Calculated properties

crystal  symmetry  system  method  remark  result  lab value
Pt4AuSn  P2_1/m  -  r²SCAN  -  unit-cell parameter a 4.846 Å; cell parameter along the b axis 5.808 Å; c lattice constant 6.984 Å  -
JBW zeolite SiO2  -  -  HSE06  -  computed largest E_g near the Fermi energy 7.206 eV; computed energy of the lowest unoccupied state relative to the highest occupied state 7.206 eV  SiO2 (amorphous): band gap 9.3 eV (photoconductivity)
Mn2Rh6B  Fm-3m  (111) surface, 13.4 Å film  PET-OMat-S (machine-learned potential)  -  E_surf 1.77 J m⁻²  -
Fe7InN2  Fm-3m  O substituting for N, 1 in 8  r²SCAN  -  substitution energy -0.60 eV  -
wurtzite MnSe(10-10)  -  3.6 Å thick layer  r²SCAN  not the ground state  ionization energy 4.60 eV  -
Hf2ReS3Se2Te  Cm  -  r2SCAN+rVV10  -  D(E) averaged from about 0.4 eV below to about 0.4 eV above E_F 0.212 states/eV per atom  -
BaPo  Fm-3m  -  PET-MAD-S 1.6 (machine-learned potential)  -  longitudinal sound speed in the polycrystalline material 2.862 km s⁻¹; v_t (polycrystal) 1.608 km s⁻¹; θ_D from elastic constants 149.0 K  -
AlB2-type MgB2  -  magnesium-site germanium (Ge_{Mg}), substitution level 1/8  r²SCAN  -  D(E) averaged from about 0.4 eV below to about 0.4 eV above E_F 0.203 states/eV per atom  -
Np2Pt2In(100)  P4/mbm  11.4 Å thick layer  GGA-PBEsol  -  D(E) averaged from about 0.2 eV below to about 0.2 eV above E_F 2.966 states/eV per atom; electron spin polarization in an energy window around E_F 82.53 %; largest atomic spin magnetic moment 3.949 Bohr magnetons  -
Mg3IrAu2  P4/mmm  -  PET-OMat-S (machine-learned potential)  without LO-TO splitting  maximum zone-center phonon frequency (no LO-TO splitting) 311 cm-1  -
LaBiO3  Pnma  -  GGA-PBEsol  -  average electron effective mass 0.93 mₑ  -
Mg3Hf2  R-3m  hafnium-site zirconium (Zr_{Hf}), substitution level 1/14  r2SCAN+SOC  -  D(E) averaged from about 0.4 eV below to about 0.4 eV above E_F 0.593 states/eV per atom  -
CaLa9Y2  P4/mmm  neutral La vacancy (site 1 of 4), 24-atom cell  HSE06  -  D(E) averaged from about 0.4 eV below to about 0.4 eV above E_F 1.274 states/eV per atom  -
NaBeP  P4/nmm  (100) surface, 5.6 Å film  GGA-PBEsol  -  electron affinity 3.09 eV  -
Zr2Nb2C3  C2/m  -  PET-OMAD-S (machine-learned potential)  -  bulk modulus B_0 190 GPa  -
Sr2ZnO2I2  I4/mmm  -  HISS+SOC  -  computed band-gap energy 3.77 eV  -